First-principles data

La3Sn in Pm-3m, #221 by mTASK -> density of states within about 0.2 eV of the Fermi level 1.060 states/eV per atom
In5N3P2 in R-3m by DFT (r2SCAN) -> density of states within about 0.2 eV of the Fermi level 0.216 states/eV per atom, shear modulus (Hill average) 56.36 GPa, Young's modulus (Hill average) 147.2 GPa, elastic constant C11 192.1 GPa, elastic constant C12 108.2 GPa, elastic constant C13 79.68 GPa
Os2S5 in C2/m, #12 by DFT (PBEsol) (remark: doubtful) -> density of states within about 0.2 eV of the Fermi level 0.348 states/eV per atom
LaIrGa5 in P4/mmm, #123 by HSE03 -> density of states within about 0.2 eV of the Fermi level 0.292 states/eV per atom, shear modulus (Hill average) 57.85 GPa, Young's modulus (Hill average) 143.2 GPa, elastic constant C11 184.6 GPa, elastic constant C12 35.88 GPa, elastic constant C13 51.74 GPa
MgScTi in P3m1, #156, fixed MgScZr cell by PBEsol+SOC -> density of states within about 0.2 eV of the Fermi level 1.173 states/eV per atom, mean Fermi velocity 1.452 10⁵ m/s
TaWS4 in P-6m2, #187 by vdW-DF-cx -> density of states within about 0.2 eV of the Fermi level 0.393 states/eV per atom
TiGe2 in I4/mmm, on the lattice of MoGe2 by DFT (LDA) -> density of states within about 0.2 eV of the Fermi level 0.854 states/eV per atom, mean Fermi velocity 4.328 10⁵ m/s
LaCuRhGe2 in I-4m2, #119 by optB88-vdW -> density of states within about 0.2 eV of the Fermi level 0.712 states/eV per atom
B19′ TiPd by DFT (LDA) -> density of states within about 0.2 eV of the Fermi level 1.077 states/eV per atom, mean Fermi velocity 2.966 10⁵ m/s
IrPdCuGa in F-43m, #216, +2% biaxial strain parallel to (001), zero out-of-plane strain by DFT (r2SCAN) -> density of states within about 0.2 eV of the Fermi level 0.350 states/eV per atom, mean Fermi velocity 5.753 10⁵ m/s, energy relative to the unstrained cell 14.30 meV/atom, mean in-plane stress, positive in tension 8.113 GPa
SrRhF6 in R-3, #148 by vdW-DF-cx -> density of states within about 0.2 eV of the Fermi level 0.946 states/eV per atom, spin polarisation near the Fermi level -97.17 %, largest spin moment on one atom 0.642 μB
Sr2NiCuSb2 in P-6m2, #187, biaxial ε∥ = +2.4%, (0001) plane by DFT (r2SCAN) -> density of states within about 0.2 eV of the Fermi level 0.681 states/eV per atom, energy relative to the unstrained cell 13.71 meV/atom, mean in-plane stress, positive in tension 3.289 GPa
Al5Ge in Cmmm by OFR2 -> density of states within about 0.2 eV of the Fermi level 0.402 states/eV per atom
CuIn4Sb in C2/m, #12 by DFT (PBEsol) -> density of states within about 0.2 eV of the Fermi level 0.425 states/eV per atom, shear modulus (Hill average) 11.90 GPa, Young's modulus (Hill average) 33.02 GPa, Drude plasma energy (mean over directions) 7.032 eV, resistivity times mean free path, ρλ (mean over directions) 11.08 10⁻¹⁶ Ω m², Poisson's ratio (Hill average) 0.387
TiWCu in P4/nmm, #129 by SCAN -> density of states within about 0.2 eV of the Fermi level 0.478 states/eV per atom
HfZrTiN2 in R3m, #160 by hybrid DFT (HSE06) -> density of states within about 0.2 eV of the Fermi level 0.252 states/eV per atom
Y2InSe in R-3m, #166 by MS-PBEl -> density of states within about 0.2 eV of the Fermi level 0.433 states/eV per atom, mean Fermi velocity 5.230 10⁵ m/s
Sn2CGe in P6_3mc, #186, biaxial ε∥ = -3.6%, (10-10) plane by DFT (PBEsol) -> density of states within about 0.2 eV of the Fermi level 0.206 states/eV per atom, energy relative to the unstrained cell 26.90 meV/atom, mean in-plane stress, positive in tension -5.580 GPa
La3N2 in R-3m, #166, fixed Y3N2 cell by rVV10 -> density of states within about 0.2 eV of the Fermi level 0.420 states/eV per atom
Hf2CS in R-3m, on the lattice of Hf2CSe by HSEsol -> density of states within about 0.2 eV of the Fermi level 0.270 states/eV per atom, mean Fermi velocity 4.023 10⁵ m/s
La2ZnSi in Amm2, #38, fixed La2AlSi cell by BEEF-vdW -> density of states within about 0.2 eV of the Fermi level 0.996 states/eV per atom, mean Fermi velocity 2.131 10⁵ m/s
Pt2IrCu3 in P4/mmm, #123 by PBEsol+SOC -> density of states within about 0.2 eV of the Fermi level 1.178 states/eV per atom
ordered SnSi1.5Ge0.5C2 in P3m1, #156, uniaxial [11-20] strain of +1%, laterally clamped by OFR2 -> density of states within about 0.2 eV of the Fermi level 0.095 states/eV per atom
YZn2GaAl in Imm2 by DFT (LDA) -> density of states within about 0.2 eV of the Fermi level 0.186 states/eV per atom